Computed values

The reaction O-InMe(dmp)* + NH3 → O-In(NH2)(dmp)* + CH4 (co-reactant's ligand exchange; following O-H* + InMe2(dmp) → O-InMe(dmp)* + CH4; the grafted In is bonded to one O of the surface; dmp = 3-dimethylaminopropyl) on OH-terminated α-cristobalite SiO₂(101) with 4.9 OH nm⁻² as single silanols (cell area 1.63 nm²) was studied in RPBE//r2SCAN+rVV10 (remark: not checked against measurements), where its adsorption energy before reaction (negative if bound) equals -0.32 eV and its reaction energy (from the separated reactants to the separated products, at the best site found) equals -0.71 eV.
Within r2SCAN+rVV10, the etch step (*Si)SiBr3 + HBr(g) → *SiH + SiBr4(g) (HBr breaking the last Si-Si back bond; once the site has reacted with 2 HBr) on H/Si(111) at a coverage of one H on every top-layer Si atom (cell area 1.15 nm²) (remark: not checked against measurements) is found to have an adsorption energy before reaction (negative if bound) of -0.21 eV.